Computed values

[r2SCAN] trigonal La₄IrCu₂Si₃HI (P3m1): average volume per atom = 22.3 Å³/atom
[r2SCAN] Zn7HfPO4N5 (Cc): average volume per atom = 11.8 Å³/atom
[HSE06+D3] RbAgTe (P4/nmm): average volume per atom = 30.3 Å³/atom
[r2SCAN] triclinic CuV₂O₅ (P1): average volume per atom = 11.2 Å³/atom
[HSE06] MgFeGe2O6 (R3): average volume per atom = 9.9 Å³/atom
[r2SCAN+rVV10] orthorhombic Sb(BF₄)F₄ (Cmcm): average volume per atom = 12.8 Å³/atom
[r2SCAN] orthorhombic TiMnCo (Imma): average volume per atom = 13.5 Å³/atom
[r2SCAN] orthorhombic Pt₃Ga₂GeSi₃ (Pcca): average volume per atom = 16.3 Å³/atom